- YAgSi [Pnma], (100) surface, 14.1 Å film: HSEsol vacuum work function 2.2 eV
- tetragonal TiVGe(001) surface [#139], 13.8 Å thick film: r²SCAN vacuum work function 3.5 eV